Calculated properties

When monoclinic BeZrSiO5 (P2_1/c) is calculated with r2SCAN, the calculated band gap is 4.46 eV.

When monoclinic La5Ni2As (P2_1/m) is calculated with r2SCAN, the calculated band gap is 0.00 eV.

We ran r2SCAN on orthorhombic Ca4Ga5As (Immm) and found that its calculated band gap is 0.00 eV.

When Au4O5Te (I-4m2) is calculated with HSE06, the calculated band gap is 0.00 eV.

We ran r2SCAN+rVV10 on triclinic Ir2MoO7 (P-1) and found that its calculated band gap is 0.00 eV.

When orthorhombic InVO4 (Pbcn) is calculated with DD-RSH-CAM with spin-orbit coupling, the calculated band gap is 3.96 eV.

We ran r2SCAN on triclinic CaHg2O3 (P-1) and found that its calculated band gap is 1.87 eV.

We ran r2SCAN+U+rVV10 on monoclinic Sn2Sb2O6(C2O4) (C2/m) and found that its calculated band gap is 2.22 eV.

We ran r2SCAN on trigonal Hf2Ta2B2C3 (P-3m1) and found that its calculated band gap is 0.00 eV.

We ran HSE06 on cubic Mg6ReO8 (Fm-3m) and found that its calculated band gap is 3.07 eV.

When orthorhombic CsSc(AsO4)F (Pna2_1) is calculated with HSEsol, the calculated band gap is 6.41 eV.

We ran r2SCAN on rhombohedral VBN2 (R3m) and found that its calculated band gap is 0.72 eV.